Computed values

- first intermediate in silicon nitride wet etching, modeled as aqueous Si-N hydrolysis of the Si(NHSiH₃)₂F-NHSiH₃ cluster with assistance from HF, 3 further explicit waters, etchant at 1 mol/L, associative path; at this point: adduct: ωB97M-V/SMD//B3LYP-D4 Si-N Wiberg bond order (bond to the leaving group) 0.64, intrinsic atomic orbital charge on the central Si 1.77 e, intrinsic atomic orbital charge on the leaving N -1.09 e, Si-O Wiberg bond order (new bond) 0.41
- second transition state in the aqueous cleavage of the Si-N bond of Si(NH2)2-NH in the ring Si(NH2)2NH(SiH2NH)3 (a cluster model of silicon nitride) by HF, 3 further explicit waters, etchant at 1 mol/L, associative path; at this point: 2 H transfers: ωB97M-V/SMD//B3LYP-D4 Si-N Wiberg bond order (bond to the leaving group) 0.54, intrinsic atomic orbital charge on the central Si 1.76 e, intrinsic atomic orbital charge on the leaving N -0.99 e
- fifth transition state in the aqueous cleavage of the Si-N bond of Si(NH2)2F-NHSiH3 (a cluster model of silicon nitride) by HCl, 3 further explicit waters, etchant at 1 mol/L, its parts already together, associative path; at this point: Si-N breaks: ωB97M-V/SMD//B3LYP-D4 Si-N Wiberg bond order (bond to the leaving group) 0.13, intrinsic atomic orbital charge on the central Si 1.74 e, intrinsic atomic orbital charge on the leaving N -0.99 e
- second transition state in the aqueous cleavage of the Si-N bond of Si(NHSiH3)2F-NHSiH3 (a cluster model of silicon nitride) by two HF, 3 further explicit waters, etchant at 1 mol/L, its parts already together, associative path; at this point: Si-N breaks: ωB97M-V/SMD//B3LYP-D4 Si-N Wiberg bond order (bond to the leaving group) 0.15, intrinsic atomic orbital charge on the central Si 1.91 e, intrinsic atomic orbital charge on the leaving N -0.98 e
- sixth intermediate in the aqueous cleavage of the Si-N bond of Si(NH2)2F-NHSiH3 (a cluster model of silicon nitride) by NH2OH (by its O), 3 further explicit waters, etchant at 1 mol/L, associative path; at this point: adduct: ωB97M-V/SMD//B3LYP-D4 Si-N Wiberg bond order (bond to the leaving group) 0.42, intrinsic atomic orbital charge on the central Si 1.81 e, intrinsic atomic orbital charge on the leaving N -0.92 e
- sixth intermediate in the aqueous cleavage of the Si-N bond of Si(NH2)3-NHSi(NH2)3 (a cluster model of silicon nitride) by HF with H3O⁺, 3 further explicit waters, etchant at 1 mol/L, its parts already together, associative path; at this point: adduct: ωB97M-V/SMD//B3LYP-D4 Si-N Wiberg bond order (bond to the leaving group) 0.50, intrinsic atomic orbital charge on the central Si 1.78 e, intrinsic atomic orbital charge on the leaving N -0.98 e
- second transition state in the aqueous cleavage of the Si-N bond of Si(OSi(OH)3)(OH)2-NHSiH3 (a cluster model of nitride with silica on it) by H3PO4, 3 further explicit waters, etchant at 1 mol/L, associative path; at this point: Si-N breaks: ωB97M-V/SMD//B3LYP-D4 Si-N Wiberg bond order (bond to the leaving group) 0.18, intrinsic atomic orbital charge on the central Si 1.91 e, intrinsic atomic orbital charge on the leaving N -0.98 e
- the fourth intermediate in the aqueous cleavage of the Si-N bond of Si(NH2)3-N(CH3)SiH3 (a cluster model of SiCN) by water (helped by H3PO4), 3 further explicit waters, etchant at 1 mol/L, associative path; at this point: adduct: ωB97M-V/SMD//B3LYP-D4 Si-N Wiberg bond order (bond to the leaving group) 0.68, intrinsic atomic orbital charge on the central Si 1.70 e, intrinsic atomic orbital charge on the leaving N -1.01 e
- second transition structure in the reaction where the H₂PO₄⁻ anion cleaves the Si–N bond of Si(OH)₃–N(SiH₃)₂ (a molecular model of silicon nitride) in water, 3 further explicit waters, etchant at 1 mol/L, associative path; at this point: H transfer: ωB97M-V/SMD//B3LYP-D4 Si-N Wiberg bond order (bond to the leaving group) 0.55, intrinsic atomic orbital charge on the central Si 1.82 e, intrinsic atomic orbital charge on the leaving N -1.24 e
- second intermediate for Si-N bond breaking in Si3N4 wet etching by aqueous NH₃ (cluster model SiF₃-NHSiH₃), 3 further explicit waters, etchant at 1 mol/L, associative path; at this point: adduct: ωB97M-V/SMD//B3LYP-D4 Si-N Wiberg bond order (bond to the leaving group) 0.44, intrinsic atomic orbital charge on the central Si 2.00 e, intrinsic atomic orbital charge on the leaving N -0.95 e, Si-O Wiberg bond order (new bond) 0.76
- SiF₃-NHSiH₃ cluster model of silicon nitride at the third transition state of Si–N cleavage by NH₂O⁻(aq), 3 further explicit waters, etchant at 1 mol/L, associative path; at this point: Si-O forms: ωB97M-V/SMD//B3LYP-D4 Si-N Wiberg bond order (bond to the leaving group) 0.68, intrinsic atomic orbital charge on the central Si 1.91 e, intrinsic atomic orbital charge on the leaving N -1.20 e, Si-O Wiberg bond order (forming bond) 0.18
- fourth intermediate in the aqueous cleavage of the Si-N bond of Si(NHSiH3)2(OH)-NHSiH3 (a cluster model of silicon nitride) by water (helped by H3PO4), 3 further explicit waters, etchant at 1 mol/L, associative path; at this point: adduct: ωB97M-V/SMD//B3LYP-D4 Si-N Wiberg bond order (bond to the leaving group) 0.41, intrinsic atomic orbital charge on the central Si 1.73 e, intrinsic atomic orbital charge on the leaving N -0.92 e
- third transition state of the Si-N bond rupture mechanism in the wet etching of SiCN by aqueous OH⁻ (cluster model Si(NH₂)₃-N(CH₃)₂), 3 further explicit waters, etchant at 1 mol/L, associative path; at this point: Si-N breaks: ωB97M-V/SMD//B3LYP-D4 Si-N Wiberg bond order (bond to the leaving group) 0.18, intrinsic atomic orbital charge on the central Si 1.75 e, intrinsic atomic orbital charge on the leaving N -0.51 e
- the fourth transition state in the aqueous cleavage of the Si-N bond of Si(NH2)F2-N(SiH3)2 (a cluster model of silicon nitride) by F⁻, 3 further explicit waters, etchant at 1 mol/L, associative path; at this point: Si-N breaks and H transfer: ωB97M-V/SMD//B3LYP-D4 Si-N Wiberg bond order (bond to the leaving group) 0.35, intrinsic atomic orbital charge on the central Si 1.89 e, intrinsic atomic orbital charge on the leaving N -1.11 e
- second intermediate in the aqueous cleavage of the Si-N bond of Si(NHSiH3)(NH2)2-NH2 (a cluster model of silicon nitride) by water, 3 further explicit waters, in pure water, associative path; at this point: adduct: ωB97M-V/SMD//B3LYP-D4 Si-N Wiberg bond order (bond to the leaving group) 0.41, intrinsic atomic orbital charge on the central Si 1.74 e, intrinsic atomic orbital charge on the leaving N -0.76 e, Si-O Wiberg bond order (new bond) 0.76
- third intermediate in the aqueous cleavage of the Si-N bond of Si(NHSiH3)2F-NHSiH3 (a cluster model of silicon nitride) by H2O2 (keeping its O-O bond), 3 further explicit waters, etchant at 1 mol/L, associative path; at this point: adduct: ωB97M-V/SMD//B3LYP-D4 Si-N Wiberg bond order (bond to the leaving group) 0.49, intrinsic atomic orbital charge on the central Si 1.78 e, intrinsic atomic orbital charge on the leaving N -0.94 e, Si-O Wiberg bond order (new bond) 0.52
- the fifth transition state in the aqueous cleavage of the Si-N bond of Si(CH3)(NH2)2-NHSiH3 (a cluster model of SiCN) by H3PO4, 3 further explicit waters, etchant at 1 mol/L, associative path; at this point: Si-N breaks: ωB97M-V/SMD//B3LYP-D4 Si-N Wiberg bond order (bond to the leaving group) 0.08, intrinsic atomic orbital charge on the central Si 1.74 e, intrinsic atomic orbital charge on the leaving N -1.02 e
- fourth intermediate in the aqueous cleavage of the Si-N bond of Si(NH2)2(OH)-NHSiH3 (a cluster model of silicon nitride) by water (helped by acetic acid), 3 further explicit waters, etchant at 1 mol/L, associative path; at this point: adduct: ωB97M-V/SMD//B3LYP-D4 Si-N Wiberg bond order (bond to the leaving group) 0.67, intrinsic atomic orbital charge on the central Si 1.75 e, intrinsic atomic orbital charge on the leaving N -1.20 e
- the third intermediate in the aqueous cleavage of the Si-N bond of Si(NH2)3-N(SiH3)2 (a cluster model of silicon nitride) by F⁻ with NH4⁺, 3 further explicit waters, etchant at 1 mol/L, its parts already together, associative path; at this point: adduct: ωB97M-V/SMD//B3LYP-D4 Si-N Wiberg bond order (bond to the leaving group) 0.58, intrinsic atomic orbital charge on the central Si 1.75 e, intrinsic atomic orbital charge on the leaving N -1.31 e
- third transition state in the aqueous cleavage of the Si-N bond of Si(NH2)F2-NHSiH3 (a cluster model of silicon nitride) by F⁻, 3 further explicit waters, etchant at 1 mol/L, associative path; at this point: 2 H transfers: ωB97M-V/SMD//B3LYP-D4 Si-N Wiberg bond order (bond to the leaving group) 0.76, intrinsic atomic orbital charge on the central Si 1.88 e, intrinsic atomic orbital charge on the leaving N -1.19 e
- fourth intermediate in the aqueous cleavage of the Si-N bond of Si(NH2)2F-NHSiH3 (a cluster model of silicon nitride) by HF2⁻, 2 further explicit waters, etchant at 1 mol/L, associative path; at this point: adduct: ωB97M-V/SMD//B3LYP-D4 Si-N Wiberg bond order (bond to the leaving group) 0.44, intrinsic atomic orbital charge on the central Si 1.87 e, intrinsic atomic orbital charge on the leaving N -0.96 e
- second transition state in the aqueous cleavage of the Si-N bond of SiCl(OH)2-NHSiH3 (a cluster model of nitride with leftover Cl) by water, 3 further explicit waters, in pure water, associative path; at this point: H transfer: ωB97M-V/SMD//B3LYP-D4 Si-N Wiberg bond order (bond to the leaving group) 0.78, intrinsic atomic orbital charge on the central Si 1.74 e, intrinsic atomic orbital charge on the leaving N -1.19 e
- fifth intermediate in the aqueous cleavage of the Si-N bond of SiF3-NHSiH3 (a cluster model of silicon nitride) by water (helped by F⁻), 3 further explicit waters, etchant at 1 mol/L, associative path; at this point: adduct: ωB97M-V/SMD//B3LYP-D4 Si-N Wiberg bond order (bond to the leaving group) 0.41, intrinsic atomic orbital charge on the central Si 1.94 e, intrinsic atomic orbital charge on the leaving N -0.94 e
- first transition state of the Si-N bond-breaking wet-etch reaction of Si(NHSiH₃)₂(OH)-NHSiH₃ (SiN_x cluster model) with aqueous NH₂O⁻, 3 further explicit waters, etchant at 1 mol/L, associative path; at this point: Si-O forms: ωB97M-V/SMD//B3LYP-D4 Si-N Wiberg bond order (bond to the leaving group) 0.76, intrinsic atomic orbital charge on the central Si 1.74 e, intrinsic atomic orbital charge on the leaving N -1.18 e, Si-O Wiberg bond order (forming bond) 0.17